Calculated properties

Crystal; Symmetry; Method; Result
Mo3TaS5Te3; #6; rev-vdW-DF2; average DOS within approximately ±0.4 eV of the Fermi level 0.362 states/eV per atom
Al2Co5Ti3; #123; DFT (r2SCAN); "cell length a 2.935 Å; c 14.59 Å; ρ_calc 6.503 g/cm³; ⟨dNN⟩ 2.528 Å"